DFT results

compound, space group, functional, mean electron mass [electron masses]
trigonal SnPt2S3Se3, "P3m1, #156", r2SCAN+D3(BJ), 0.49